Simulation summary

| compound | system | method | hydrogen–tungsten bond distance in the defect center [angstrom] | chlorine–hydrogen bond distance in the defect center [angstrom] |
|---|---|---|---|---|
| 2H-tungsten diselenide | H<sub>i</sub>-Cl<sub>Se</sub>, 2H polytype, at the measured lattice, charge 0, Cs symmetry | HSE06 | 1.614 | 1.916 |